Calculated properties

formula  space group  case  method  result  measured
GaGe2SbSe5  P3m1  -  rev-vdW-DF2  cell volume per atom 23.5 Å³ per atom  -
WNbSSe3  -  2D sheet  PBEsol  electronic density of states near the Fermi level (within about 0.2 eV) 0.643 states/eV per atom  -
HfVO4  P-4m2  -  r2SCAN  formation energy from the elements -3.10 eV/atom  -
MoO3  -  sheet, -1.6% biaxial strain in its plane  revPBE  ionisation energy 8.33 eV  -
CSi9  I-4  [100]–[001] shear strain: +3%  HSE03  theoretical VBM–CBM gap 0.97 eV  -
cubic SrHfO3  Pm-3m  -  PET-MAD-S 1.6+D3(BJ) (machine-learned potential)  cell volume per atom 13.8 Å³ per atom  -
rock-salt NaF  Fm-3m  -2% biaxial strain parallel to (111)  GW (G₀W₀@PBE)  theoretical VBM–CBM gap 10.56 eV  unstrained NaF (Fm-3m): band gap 11.5 eV (approximate)
Al5BN6  P3m1  -  r2SCAN  hole conductivity effective mass (directional harmonic mean) 0.810 m_e  -
RuCoNi2Si8  R3m  -  PBE  electronic density of states near the Fermi level (within about 0.4 eV) 0.279 states/eV per atom  -
InAlO3  R3m  -  PBEsol  C33 324.1 GPa; C44 105.2 GPa; νH 0.304; polycrystalline longitudinal sound velocity 7.389 km s⁻¹; S-wave velocity of the polycrystalline material 3.918 km s⁻¹; θD^el 587.5 K  -
Hf2Zr5N7  C2/m  C2/m atomic arrangement with 38% mixed pairs  PBE  electronic density of states near the Fermi level (within about 0.4 eV) 0.320 states/eV per atom  -
Li2CaGeO4  I-42m  -1.5% biaxial strain parallel to (001)  PW91  electron effective mass m* 0.49 m_e  -